DFT results

Within PBE+D3(BJ), 1T-PtSe2 [P-3m1] is found to have a N(EF) of 0.278 states/eV per atom and an average Fermi velocity of 3.986 10⁵ m/s.